Calculated properties

1. Sc$_5$SiTe$_5$ [C2/m]: r²SCAN+rVV10 interband ε$_2$ at 3 eV 10, interband ε$_2$ at 5 eV 7.3
2. LaCuAsF [P4/nmm]: r²SCAN interband ε$_2$ at 0.5 eV 7.0, interband ε$_2$ at 0.75 eV 4.5, interband ε$_2$ at 1 eV 3.2, interband ε$_2$ at 1.25 eV 2.5, interband ε$_2$ at 1.5 eV 2.1, interband ε$_2$ at 2 eV 9.8
3. Ba$_2$GaBi$_5$ [I4mm]: r²SCAN+rVV10 interband ε$_2$ at 0.5 eV 53, interband ε$_2$ at 0.75 eV 39, interband ε$_2$ at 1 eV 27, interband ε$_2$ at 1.25 eV 20, interband ε$_2$ at 1.5 eV 23, interband ε$_2$ at 2 eV 20
4. ScNiCuIn [F$\bar{4}$3m]: r²SCAN interband ε$_2$ at 3 eV 8.6, interband ε$_2$ at 5 eV 8.3
5. Pd6AgAu [P4/mmm]: r²SCAN interband ε$_2$ at 3 eV 9.6, interband ε$_2$ at 5 eV 4.8
6. MgZn$_3$Ga [P2$_1$/m]: r²SCAN interband ε$_2$ at 3 eV 13, interband ε$_2$ at 5 eV 2.4
7. YBi$_2$ [I4/mcm]: r²SCAN+rVV10 interband ε$_2$ at 3 eV 16, interband ε$_2$ at 5 eV 8.4
8. Sc$_5$Ir$_4$Au [P4/mmm]: r²SCAN interband ε$_2$ at 3 eV 7.4, interband ε$_2$ at 5 eV 17
9. BaCaZn$_2$Ga$_2$ [P$\bar{3}$m1]: r²SCAN interband ε$_2$ at 0.5 eV 9.1, interband ε$_2$ at 0.75 eV 16, interband ε$_2$ at 1 eV 31, interband ε$_2$ at 1.25 eV 27, interband ε$_2$ at 1.5 eV 23, interband ε$_2$ at 2 eV 19
10. Cu6ZnGa2 [C2/m]: r²SCAN interband ε$_2$ at 0.5 eV 54, interband ε$_2$ at 0.75 eV 34, interband ε$_2$ at 1 eV 16, interband ε$_2$ at 1.25 eV 10, interband ε$_2$ at 1.5 eV 8.5, interband ε$_2$ at 2 eV 11
11. Sc2Mg2PtAuZn2 [P-4m2]: r²SCAN interband ε$_2$ at 0.5 eV 40, interband ε$_2$ at 0.75 eV 69, interband ε$_2$ at 1 eV 34, interband ε$_2$ at 1.25 eV 20, interband ε$_2$ at 1.5 eV 11, interband ε$_2$ at 2 eV 6.7
12. Y$_4$MgS$_5$ [I4/m]: r²SCAN interband ε$_2$ at 3 eV 1.1, interband ε$_2$ at 5 eV 3.3
13. Ti$_3$NbRh$_4$ [Pmma]: r²SCAN interband ε$_2$ at 0.5 eV 93, interband ε$_2$ at 0.75 eV 67, interband ε$_2$ at 1 eV 44, interband ε$_2$ at 1.25 eV 28, interband ε$_2$ at 1.5 eV 28, interband ε$_2$ at 2 eV 23
14. SrCa2PdN [P4/mmm]: r²SCAN interband ε$_2$ at 3 eV 9.0, interband ε$_2$ at 5 eV 2.3
15. MgPtAg [C2/m]: r²SCAN interband ε$_2$ at 0.5 eV 34, interband ε$_2$ at 0.75 eV 29, interband ε$_2$ at 1 eV 28, interband ε$_2$ at 1.25 eV 21, interband ε$_2$ at 1.5 eV 16, interband ε$_2$ at 2 eV 14
16. VCuZn$_2$ [P4/mmm]: r²SCAN interband ε$_2$ at 0.5 eV 31, interband ε$_2$ at 0.75 eV 14, interband ε$_2$ at 1 eV 15, interband ε$_2$ at 1.25 eV 20, interband ε$_2$ at 1.5 eV 27, interband ε$_2$ at 2 eV 24